{"compound": "MoCdF6", "space_group": "R-3, no. 148", "method": "BEEF-vdW", "largest spin moment on one atom [μB]": 1.712}